DFT results

We ran RPBE on r2SCAN geometries on a vanadium atom occupying an osmium lattice site in cubic AlOs (Pm-3m) (rich limits set by the pure elements or spontaneous vacancies, ignoring other compounds) (remark: not checked against measurements) and found that its solution energy (Os-rich, V from bulk V) is 0.34 eV and its solution energy (Al-rich, V from bulk V) is -0.39 eV. We ran PBEsol on r2SCAN geometries on vanadium in an interstitial position in hexagonal AlCTa2 (P6_3/mmc) (remark: not checked against measurements) and found that its solution energy (against bulk V) is 2.57 eV. When N_i in hexagonal B2Hf (P6/mmm) (most stable site, N next to 2 B, N taken from N2 gas) is calculated with PBEsol on rescaled r2SCAN geometries (remark: not checked against measurements), the solution energy (without zero-point energy) is 3.51 eV and the solution energy (with zero-point energy from r2SCAN) is 3.55 eV. We ran optB86b-vdW on r2SCAN geometries on La_Ir in orthorhombic IrSi (Pnma) (rich limits set by the pure elements or spontaneous vacancies, ignoring other compounds) (remark: not checked against measurements) and found that its solution energy (Ir-rich, La from bulk La) is 2.52 eV and its solution energy (Si-rich, La from bulk La) is 1.23 eV. We ran RPBE on r2SCAN geometries on In_N in hexagonal NTa (P-6m2) (remark: not checked against measurements; may not be converged with the cell's size) and found that its solution energy (against bulk In and N2) is 12.62 eV. When Zn_i in orthorhombic SiTi (Pnma) is calculated with DFT-r2SCAN (remark: not checked against measurements), the solution energy (against bulk Zn) is 3.77 eV. When interstitial S in Ni3Si (Pm-3m) (most stable site, S next to 6 Ni and 2 Si, S taken from S2 gas) is calculated with DFT-r2SCAN (remark: not checked against measurements; the small cell strains the interstitial, raising its energy), the solution energy (without zero-point energy) is 3.61 eV and the solution energy (with zero-point energy) is 3.65 eV. We ran optB86b-vdW on r2SCAN geometries on Ir_Nb in hexagonal NNb (P-6m2) (rich limits set by the pure elements or spontaneous vacancies, ignoring other compounds) (remark: not checked against measurements) and found that its solution energy (Nb-rich, Ir from bulk Ir) is 4.59 eV and its solution energy (N-rich, Ir from bulk Ir) is 1.92 eV. When Ga_Zr in cubic NZr (Fm-3m) is calculated with DFT-r2SCAN (remark: not checked against measurements), the solution energy (against bulk Ga and bulk Zr) is 4.60 eV. We ran PBEsol on r2SCAN geometries on Li on Ta's site in Ta (P42/mnm) (the lowest of the inequivalent sites) (remark: not checked against measurements) and found that its solution energy (against bulk Li) is 1.49 eV. When Pd_Ta in trigonal CTa2 (P-3m1) is calculated with PBEsol on r2SCAN geometries (remark: not checked against measurements), the solution energy (against bulk Pd and bulk Ta) is 2.50 eV. When interstitial W in organosilicate glass (SiCOH) with a CH3/Si ratio of 2/3 (charge +1, Fermi level at mid-gap, mean over cells' lowest sites) is calculated with HSE06 on r2SCAN geometries (remark: not checked against measurements; the glass is a bond-switching model), the solution energy (against a free W atom) is -2.20 eV. We ran DFT-r2SCAN on amorphous Ti42Si8N50 with one added Bi atom (relaxed from the largest voids, mean over sites) (remark: not checked against measurements; a learned potential made the glass) and found that its solution energy (against bulk Bi) is 1.02 eV. We ran DFT-r2SCAN on an extra Mo atom in amorphous TeO2 (charge +3, Fermi level at mid-gap, mean over cells' lowest sites) (remark: not checked against measurements; a learned potential made the glass) and found that its solution energy (against bulk Mo) is -1.18 eV and its solution energy (against a free Mo atom) is -6.79 eV. We ran RPBE on r2SCAN geometries on In_N in trigonal NTa2 (P-31m) (the lowest of the inequivalent sites, rich limits set by the pure elements or spontaneous vacancies, ignoring other compounds) (remark: not checked against measurements) and found that its solution energy (Ta-rich, In from bulk In) is 7.40 eV and its solution energy (N-rich, In from bulk In) is 9.75 eV. We ran PBEsol on r2SCAN geometries on Be_Zr in hexagonal B2Zr (P6/mmm) (rich limits set by the pure elements or spontaneous vacancies, ignoring other compounds) (remark: not checked against measurements; may not be converged with the cell's size) and found that its solution energy (Zr-rich, Be from bulk Be) is 4.60 eV and its solution energy (B-rich, Be from bulk Be) is 1.36 eV. When Fe_B in hexagonal B2Ta (P6/mmm) is calculated with DFT-r2SCAN (remark: not checked against measurements; the ideal crystal is unstable in this method), the solution energy (against bulk Fe and bulk B) is 0.53 eV. When interstitial Ag in HfC (Fm-3m) is calculated with optB86b-vdW on r2SCAN geometries (remark: not checked against measurements; it pushes an atom of C off its site), the solution energy (against bulk Ag) is 8.29 eV. When Mg_Mo in tetragonal MoSi2 (I4/mmm) is calculated with DFT-r2SCAN (remark: not checked against measurements; may not be converged with the cell's size), the solution energy (against bulk Mg and bulk Mo) is 3.61 eV. We ran PBEsol on r2SCAN geometries on Rh_Au in cubic Al2Au (Fm-3m) (remark: not checked against measurements) and found that its solution energy (against bulk Rh and bulk Au) is -0.79 eV. We ran RPBE on r2SCAN geometries on Be_Nb in cubic CNb (Fm-3m) (remark: not checked against measurements; the ideal crystal is unstable in this method) and found that its solution energy (against bulk Be and bulk Nb) is 3.03 eV. When Sc_Si in orthorhombic Si2Zr (Cmcm) (the lowest of the inequivalent sites, rich limits set by the pure elements or spontaneous vacancies, ignoring other compounds) is calculated with DFT-r2SCAN (remark: not checked against measurements), the solution energy (Zr-rich, Sc from bulk Sc) is -0.09 eV and the solution energy (Si-rich, Sc from bulk Sc) is 0.70 eV. We ran PBEsol on r2SCAN geometries on Ge on C's site in TiC (Fm-3m) (remark: not checked against measurements) and found that its solution energy (against bulk Ge and diamond) is 3.36 eV. When amorphous Ta2N with one added Ag atom (relaxed from the largest voids, mean over sites) is calculated with DFT-r2SCAN (remark: not checked against measurements; a learned potential made the glass; an estimate, as the glass settled further at some sites), the solution energy (against bulk Ag) is 1.43 eV.